Computed values

| Compound | Space group | System | Method | Remark | Result |
|---|---|---|---|---|---|
| Si(100)-(2×1), with one Cl on each dimer atom | - | etch step (*Si)SiCl3 + H2O(g) → *SiH + SiCl3(OH)(g) (H2O breaking the last Si-Si back bond; once the site has reacted with 2 Cl2), 1.18 nm² cell | HSE06-D3(BJ)//r2SCAN+rVV10 with a CCSD(T) cluster correction | r2SCAN+rVV10 missed its lab check on barriers; includes the strain of a crowded layer; the saddle covers only part of the step; the saddle may be that of another motion | activation energy from the adsorbed state 0.70 eV; ΔETS vs. isolated reactants 0.61 eV; maximum energy increase from any state to any later state along the reaction path, counting desorption 0.70 eV |
| bare Cu(111) | - | N atom (bonded to 2 C and Zr; N-C 1.44 to 1.45 Å, N-Zr 2.05 Å) of intact adsorbed Zr(NMe2)4, coverage 0.67 per nm² | RPBE ΔSCF on r2SCAN+rVV10 geometries | its lab check passed, but had no case like this | N 1s BE (vs. EF, one-point calibration to experiment) 397.96 eV |
| a-In–Ga–Zn–O with cation ratio In:Ga:Zn = 1:4:1 | - | Zn atom (bonded to 4 O; 3.25 Å from the defect) at an O vacancy holding one H (charge +1; as H on metal; the missing O was bonded to 1 In, 1 Ga and 1 Zn; nearest metals Ga at 1.9 Å, In at 2.1 Å, Zn at 2.2 Å, Ga at 3.5 Å and Zn at 3.6 Å) | r2SCAN meta-GGA | such values missed their lab check; a learned potential made the glass | zinc-67 quadrupolar coupling C_Q -19.4 MHz; electric field gradient asymmetry parameter 0.69 |
| t-phase HfO2 (P42/nmc) with 6.25% Lu (cation-site basis) and 1.56% compensating O vacancies (O-site basis) | - | film constrained in plane to the (001) net of the polar phase, biaxially strained by -2%, own lowest-energy orientation, alloy modeled by one Hf30Lu2O63 SQS | r2SCAN+rVV10 | this method missed its lab check | energy relative to the polar orthorhombic Pca2_1 film 39.0 meV per formula unit |
| O vacancy with added NH near the interface of SiO2 on the polar faces of 4H-SiC | - | 0.7 Å into the amorphous SiO2 from interface 2, the C face (000-1) of 4H-SiC against SiO2 | HISS | one site in one model; one charge is only metastable; the passivant doesn't stay bonded at the defect; the same calculation in HSE06 missed its lab check | (+2/+1) charge transition level above the VBM of 4H-SiC -1.15 eV |
| hexagonal La2O3 | P-3m1 | Hf_La-V_La pair, charge +1, spin 1/2, about C1 symmetry, nucleus: La with 7 O at 2.27 to 2.82 Å, 2.63 Å from the atom with the most spin | HSE06 hybrid DFT | a lower, rearranged state exists; the isotropic part lacks core polarization | principal ¹³⁹La hyperfine coupling of smallest magnitude -8.98 MHz; principal ¹³⁹La hyperfine coupling of second-largest magnitude -11.0 MHz; eigenvalue of the ¹³⁹La hyperfine interaction tensor with the largest absolute value -11.9 MHz |
| surface-hydroxylated m-HfO2(-111) (2.3 OH_t and 2.3 OH_br per nm²) | - | I atom (bonded to H, and to Hf of the surface) of intact adsorbed HI, coverage 0.76 × 10¹⁴ cm⁻² | r2SCAN on r2SCAN+rVV10 geometries | at best metastable, as a reacted form is lower | ground-state q_Bader(I) 0.13 e; net Bader charge of the core-ionized iodine atom, core-hole charge included 0.61 e; change in adsorbate Bader electron population from the ground state to the core-hole state (overestimates electron transfer) 0.20 |
| a-SiO_x with x = 1.5 (simulation cell: Si44O66) | - | reaction Si-Si + HCl → Si-Cl + H-Si of one molecule with one Si-Si bond, lowest value found among bonds of this type | r2SCAN on r2SCAN+rVV10 geometries | the same calculation in r2SCAN+rVV10 missed its lab check on reaction energies; the glass is a bond-switching model | energy change on reaction, starting from the free gas and the gas-free glass (negative when favoured) -0.88 eV |
| bixbyite In2O3 | Ia-3 | N on O's site next to Zn on In's site, in its lowest form at each charge | r2SCAN meta-GGA | the supercell may bias an open shell's anisotropy; not checked against measurements | P_min (q = +2, EF at VBM), lowest principal value of the elastic dipole tensor Pij (P > 0 for expansion) 0.9 eV; median eigenvalue of Pij for q = +2 and EF = Ev (positive = lattice expansion) 5.5 eV; highest principal component of the elastic dipole tensor, P_max (charge state +2, Fermi level at the valence band maximum, positive for expansion of the host) 8.8 eV |
| reaction chd* → cyclo[CH2CHCHCHCHCH]* + H* on Rh(111) precovered with 11.9 H per nm² | - | 1.01 nm² cell, chd: 1,3-cyclohexadiene | optB88-vdW//rev-vdW-DF2 | the same calculation in rev-vdW-DF2 missed its lab check on clean surfaces' barriers; the clean surface's value is doubtful | ΔΔE_TS (covered − clean, each vs. gas phase) 0.71 eV |
| amorphous hydrogenated silicon with 10 at.% hydrogen content (simulated as H12Si108) | - | one CH4 molecule, at one cell's bottleneck, in a ring of 10 Si atoms, centred 2.05 Å from the nearest atom of the undisturbed glass, closest contact H to Si 1.78 Å | PBE0-D3(BJ) on r2SCAN+rVV10 geometries | not checked against measurements; a learned potential made the glass; bonds of the glass change; a lower path may be missing | permeation activation energy EP (maximum along the most favorable pathway through the glass, measured from the free gas) 4.81 eV; percolation barrier for diffusion through the glass, measured from the deepest site 5.06 eV |
| alpha-quartz SiO2 | - | S_O-V_O pair, charge +1, spin 1/2, about C1 symmetry, nucleus: O with 2 Si at 1.61 to 1.62 Å, 3.19 Å from the atom with the most spin | HSE06 hybrid DFT | this charge is never the stable one | p contribution to the site's PAW-sphere spin magnetisation 0.007 electrons |